Simulation summary

Q: What does HSE06+SOC give for AlAs1−xSbx (x = 0.1875)/AlAs1−xSbx (x = 0.3125) on a (110) AlAs0.8125Sb0.1875 substrate?
A: The ΔE_c (AlAs0.6875Sb0.3125 relative to AlAs0.8125Sb0.1875) is 0.0363 eV, the ΔE_v (AlAs0.8125Sb0.1875 relative to AlAs0.6875Sb0.3125) is -0.210 eV, the calculated band gap of AlAs0.8125Sb0.1875 is 1.65 eV and the calculated band gap of AlAs0.6875Sb0.3125 is 1.48 eV.

Task: estimate the r2SCAN+rVV10 result for the platinum(111)/bismuth(01-12) interface.
Answer: work of separation (WoS) 2.34 J/m², shortest film–substrate distance 2.70 angstrom and work function difference (Pt minus Bi) 1.85 eV

Task: estimate the r2SCAN+rVV10 with HSE06 band edges result for the BiBrTe/CdPSe3 vdW heterojunction.
Answer: ΔE_c (BiBrTe relative to CdPSe3) -0.642 eV

Task: estimate the r2SCAN+rVV10 result for nickel monoaluminide (110) on a spinel-structured magnesium aluminate (001) substrate.
Answer: interfacial spacing d 2.63 angstrom

Task: estimate the HSE06+SOC result for ZnxCd1−xSe (x = 0.6875)/Zn0.5625Cd0.4375Se0.75Te0.25 on a (001) Zn0.5625Cd0.4375Se0.75Te0.25 substrate.
Answer: ΔE_c (Zn0.5625Cd0.4375Se0.75Te0.25 relative to Zn0.6875Cd0.3125Se) 0.0157 eV, ΔE_v (Zn0.6875Cd0.3125Se relative to Zn0.5625Cd0.4375Se0.75Te0.25) -0.230 eV, calculated band gap of Zn0.6875Cd0.3125Se 1.74 eV and calculated band gap of Zn0.5625Cd0.4375Se0.75Te0.25 1.53 eV

Task: estimate the DFT (r2SCAN) result for AuCr/a-Al2O3 (remark: a learned potential made the glass; this method failed a lab check: effective work function on HfO₂).
Answer: effective work function (EWF) 4.56 eV

Task: estimate the r2SCAN+rVV10 result for the sodium bismuthate (0001)/cadmium telluride (111)B interface.
Answer: work of separation (WoS) 0.533 J/m², shortest film–substrate distance 2.27 angstrom and interface dipole potential step ΔV -2.25 eV

Q: What does r2SCAN+rVV10 give for F-43m TiPtGe(110) on Ama2 Sr2SnS4(010), fit 2?
A: The work of separation (WoS) is 1.44 J/m², the shortest film–substrate distance is 2.33 angstrom and the interface dipole potential step ΔV is 1.18 eV.